Simulation summary

Formula  Symmetry  Functional  Remark  Highest-frequency Γ mode without LO–TO splitting [cm⁻¹]
Li2ScTlS2Se2  P1  HSE06  without LO-TO splitting  349
Mo2TiSi3  Amm2  PBEsol  without LO-TO splitting  396
CaLaS2F  P4/nmm  PBEsol  without LO-TO splitting  358
Cs2AgRhCl6  P-3m1  PBEsol  without LO-TO splitting  314